First-principles data

PBEsol run on CdTe in F-43m, in biaxial tension in (100), equal strains in the plane, free along its normal (remark: not checked against measurements; in r2SCAN an instability sets in before the peak) finished: ideal biaxial tensile strength σid (first peak in true stress) = 5.60 GPa, biaxial engineering strain at peak stress = 20 %